Calculated properties

Formula & Case & Functional & Remark & Result \\
\hline
Pt(MeCp)Me3 adsorbed on bare InP(110) & coverage 0.68 per nm², intact & r²SCAN+rVV10 & partly dissociated, with a bond stretched by over 18% & net Bader charge on the adsorbate -0.23 e; vacuum level shift on adsorption -0.34 eV \\
Ir(111), with a quarter layer of O in fcc hollows (2×2) & reacted HfI4 (split into HfI3 (on Ir and O) and I (on Ir)), coverage 0.98 per nm² & r²SCAN on r²SCAN+rVV10 geometries & other products may be lower & work function with the adsorbate 5.59 eV \\